Simulation summary

single Cu adatom at a type-A step edge (square microfacet) of Rh(111) / r2SCAN+rVV10 (remark: this method missed its lab check on barriers; the slab's magnetism may be an artefact) / hopping activation energy on the upper side of the step, on the terrace 0.119 eV / step-edge diffusion barrier (hopping along the step's foot) 0.501 eV / step-edge crossing barrier for a downward hop, referenced to the adatom at the upper edge 0.445 eV / ES barrier for descent by hopping, E_saddle(step) − E_saddle(terrace) 0.378 eV / step-descent barrier by exchange, from the upper step edge 0.767 eV / Ehrlich–Schwoebel barrier for exchange (step-descent saddle energy minus terrace saddle energy) 0.699 eV
single Ru adatom at an A step (with a square microfacet), with Ta in every third site of its edge, of Ru(0001) / GGA-PBEsol (remark: the same calculation in r2SCAN+rVV10 missed its lab check on barriers; the added element's arrangement is assumed) / hopping activation energy on the upper side of the step, on the terrace 0.720 eV / step-edge diffusion barrier (hopping along the step's foot) 1.236 eV / step-edge crossing barrier for a downward hop, referenced to the adatom at the upper edge 1.179 eV / ES barrier for descent by hopping, E_saddle(step) − E_saddle(terrace) 0.356 eV / step-descent barrier by exchange, from the upper step edge 0.540 eV / Ehrlich–Schwoebel barrier for exchange (step-descent saddle energy minus terrace saddle energy) -0.283 eV
single Ru adatom at a close-packed step of Cu(100) / RPBE (remark: the same calculation in r2SCAN+rVV10 missed its lab check on barriers; the adatom is metastable, as it's lower once it enters or rearranges the surface) / hopping activation energy on the upper side of the step, on the terrace 0.782 eV / step-edge diffusion barrier (hopping along the step's foot) 0.396 eV / step-edge crossing barrier for a downward hop, referenced to the adatom at the upper edge 1.225 eV / ES barrier for descent by hopping, E_saddle(step) − E_saddle(terrace) 0.485 eV / step-descent barrier by exchange, from the upper step edge 0.346 eV / Ehrlich–Schwoebel barrier for exchange (step-descent saddle energy minus terrace saddle energy) -0.394 eV
a single Cu adatom at a close-packed step of Mo(110) / GGA-PBEsol (remark: the same calculation in r2SCAN+rVV10 missed its lab check on barriers) / hopping activation energy on the upper side of the step, on the terrace 0.263 eV / step-edge diffusion barrier (hopping along the step's foot) 0.367 eV / step-edge crossing barrier for a downward hop, referenced to the adatom at the upper edge 0.563 eV / ES barrier for descent by hopping, E_saddle(step) − E_saddle(terrace) 0.395 eV / step-descent barrier by exchange, from the upper step edge 1.012 eV / Ehrlich–Schwoebel barrier for exchange (step-descent saddle energy minus terrace saddle energy) 0.844 eV
a single Al adatom at a B step (with a triangular microfacet), with Sb in every second site of its edge, of Al(111) / RPBE (remark: the same calculation in r2SCAN+rVV10 missed its lab check on barriers; the added element's arrangement is assumed) / hopping activation energy on the upper side of the step, on the terrace 0.072 eV